| compound | symmetry | system | method | a [Å] | unit cell dimension b [Å] | c-axis lattice parameter [Å] | average distance from the dopant site to its 15 nearest neighbors [Å] | ΔV/V (per-atom volumes) [%] |
|---|---|---|---|---|---|---|---|---|
| FeCoB | Fmmm | Zn substituting for Fe, 1 in 12 | DFT-PBEsol | 4.141 | 6.944 | 7.148 | 2.483 | 0.538 |